Simulation summary

Mn2AlSi [I4/mmm], (100) surface, 7.5 Å film | r2SCAN+rVV10 | net magnetic moment μ 1.50 μB per atom
tetragonal AuTaHf2 (110) surface [P4/mmm, no. 123], 4.7-Å-thick slab | HSE06 | average DOS within approximately ±0.2 eV of the Fermi level 0.945 states/eV per atom
orthorhombic AgPdPtMg [Pmmm, no. 47], neutral magnesium vacancy, 32-atom supercell | r²SCAN | mean outward displacement of first-shell atoms from the defect site -0.027 angstrom | maximum atomic displacement in the host lattice 0.099 angstrom
AlSrSiH, (11-20) thin film, roughly 8 Å in thickness, outermost H sites occupied by Br | HISS | calculated direct band gap 1.535 eV
hexagonal AlPtTh (10-10) surface [P-62m, no. 189], 12.5-Å-thick slab | HSE06 | average DOS within approximately ±0.2 eV of the Fermi level 0.463 states/eV per atom
hexagonal nickel nitride, platinum atom occupying a nickel lattice site, 1 of 18 replaced | r²SCAN | average DOS within approximately ±0.4 eV of the Fermi level 0.650 states/eV per atom
Sr2Cu2Zn [C2/m] | HSE06 | Debye temperature ΘD from the average sound velocity 205.2 K
trigonal Al4GaInAs6 [P3m1, no. 156], neutral aluminum on the arsenic site (site 2 of 6), 48-atom supercell | r²SCAN | mean outward displacement of first-shell atoms from the defect site 0.107 angstrom | maximum atomic displacement in the host lattice 0.136 angstrom
CdI2-type nickel dioxide, cobalt atom occupying a nickel lattice site, 1 of 9 replaced | vdW-DF-cx | net spin magnetization integrated over the cell 0.999 Bohr magnetons | maximum spin magnetic moment on a single atom 0.615 Bohr magnetons
Ir4Rh4Ni, (110) film, about 11 Å thick (on the ordered crystal's own axes), with Zn for the outermost Ir | HSE06 | calculated VBM–CBM gap 0.00 eV
rhombohedral Sb3Se4 [R-3m, no. 166], neutral selenium vacancy (3-fold site), 49-atom supercell, Se-rich conditions | TM (remark: doubtful: it includes the strain energy of another functional's geometry) | formation energy E_f 1.01 eV
monoclinic Zn2Au2Ni (001) surface [C2/m, no. 12], 15.9-Å-thick slab | r²SCAN | surface formation energy 0.84 J/m²
tetragonal TiNaK2OF5 (100) surface [I4mm, no. 107], 11.7-Å-thick slab | AM05 | ionization potential (IP) 6.58 eV
MgZrAg, (110) film, about 12 Å thick (on the ordered crystal's own axes), with Au for the outermost Ag | PBEsol | mean nearest-neighbour distance 2.803 angstrom | distance between the outermost atomic planes 9.700 angstrom | dNN between a substituted site and the rest of the film 2.756 angstrom
triclinic NiCoPd2Sb8 [P-1, no. 2] | GAM | average DOS within approximately ±0.4 eV of the Fermi level 0.519 states/eV per atom | mixing energy relative to PdNiSb4 and PdCoSb4 in the P21/c structure -0.054 meV per atom
monoclinic Cd3ZnMn3Sc2 [Cm, no. 8] | HISS | average DOS within approximately ±0.4 eV of the Fermi level 0.410 states/eV per atom